Simulation summary

According to RPBE, InGe2Bi [I-42d] (compare: elements) has a RPBE equilibrium volume of 33.34 Å³ per atom and a formation energy computed using the RPBE functional of 0.143 eV per atom.
According to RPBE, BaIn2 [Imma] (compare: elements) has a RPBE equilibrium volume of 35.00 Å³ per atom and a formation energy computed using the RPBE functional of -0.473 eV per atom.